Calculations on a Ga atom (bonded to 5 O; to 4 O without the defect; 2.47 Å from the defect) at interstitial H (charge -1; as a hydroxyl; nearest metals Ga at 2.5 Å, In at 2.7 Å, Ga at 3.1 Å, In at 3.2 Å and Ga at 3.2 Å) in amorphous In-Ga-O with In:Ga = 1:2 with HSE06 on r2SCAN geometries (remark: such values missed their lab check; a learned potential made the glass; the structure isn't a minimum in HSE06; metals trap two of the electrons, and in HSE06 such forms are almost never as stable as charge +1; includes a lasting rearrangement of the glass) yield a gallium-71 quadrupolar coupling C_Q of 14.2 MHz.
Calculations on a Ga atom (bonded to 5 O; 3.05 Å from the defect) at interstitial H (charge -1; as a hydroxyl; nearest metals Ga at 2.4 Å, Ga at 2.6 Å, Ga at 2.8 Å, Ga at 2.9 Å and Ga at 3.1 Å) in amorphous Ga-Zn-O with Ga:Zn = 2:1 with LAK on r2SCAN geometries (remark: such values missed their lab check; a learned potential made the glass; metals trap two of the electrons) yield a gallium-71 quadrupolar coupling C_Q of 18.4 MHz.
With r²SCAN, we obtain for a Ga atom (bonded to 4 O; to 5 O without the defect; 2.29 Å from the defect) at interstitial H (charge -1; as a hydroxyl; nearest metals Ga at 2.3 Å, In at 2.3 Å, In at 2.6 Å, In at 2.9 Å and Ga at 2.9 Å) in amorphous multicomponent oxide with In, Ga and Zn cations in a mole ratio of 3:2:1 (remark: such values missed their lab check; a learned potential made the glass; it may ionize in a larger cell; metals trap two of the electrons, and in HSE06 such forms are almost never as stable as charge +1) a gallium-71 quadrupolar coupling C_Q of 16.6 MHz and an EFG tensor asymmetry of 0.79.
Calculations on a Ga atom (bonded to 4 O; to 5 O without the defect; 2.20 Å from the defect) at an O vacancy (charge +2; the missing O was bonded to 4 Ga; nearest metals Ga at 2.2 Å, Ga at 2.3 Å, Ga at 3.1 Å, Ga at 3.1 Å and Ga at 3.1 Å) in amorphous In-Ga-O with In:Ga = 1:5 with LAK on r2SCAN geometries (remark: such values missed their lab check; a learned potential made the glass; includes a lasting rearrangement of the glass) yield a gallium-71 quadrupolar coupling C_Q of 10.2 MHz.
Calculations on a Ga atom (bonded to 4 O; 2.40 Å from the defect) at an O vacancy (charge +2; the missing O was bonded to 1 In, 2 Ga and 1 Zn; nearest metals In at 2.0 Å, Ga at 2.0 Å, Zn at 2.2 Å, Ga at 2.4 Å and Ga at 3.4 Å) in amorphous In-Ga-Zn oxide (In:Ga:Zn = 2:3:1) with HSE06 on r2SCAN geometries (remark: such values missed their lab check; a learned potential made the glass; includes a lasting rearrangement of the glass; the sign means little, as η is near 1) yield a gallium-71 quadrupolar coupling C_Q of 11.1 MHz.
Calculations on a Ga atom (bonded to 4 O; 3.32 Å from the defect) at an O vacancy (charge 0; the missing O was bonded to 2 Ga and 1 Zn; nearest metals Zn at 1.3 Å, Ga at 1.5 Å, Ga at 2.9 Å, Ga at 3.2 Å and Ga at 3.3 Å) in amorphous multicomponent oxide with In, Ga and Zn cations in a mole ratio of 1:4:1 with r²SCAN (remark: such values missed their lab check; a learned potential made the glass) yield a gallium-71 quadrupolar coupling C_Q of -22.1 MHz and an EFG tensor asymmetry of 0.82.
With LAK on r2SCAN geometries, we obtain for a Ga atom (bonded to 4 O; 3.50 Å from the defect) at an O vacancy with one H 3.0 Å away (charge -1; as H on metal; the missing O was bonded to 3 Ga; the metals nearest to the vacant site are Ga at 1.0 Å, Ga at 1.8 Å, Ga at 2.5 Å, Ga at 3.0 Å and Ga at 3.2 Å) in Ga₂O₃ in the amorphous phase (remark: such values missed their lab check; a learned potential made the glass; metals trap two of the electrons; includes a lasting rearrangement of the glass; the sign means little, as η is near 1) a gallium-71 quadrupolar coupling C_Q of -12.8 MHz.
Calculations on a Ga atom (bonded to 4 O at 1.80 to 1.87 Å) in amorphous Ga-Zn-O with Ga:Zn = 5:1 (defect-free, quenched sample 7) with LAK on r2SCAN geometries (remark: such values missed their lab check; a learned potential made the glass) yield a gallium-71 quadrupolar coupling C_Q of -7.9 MHz.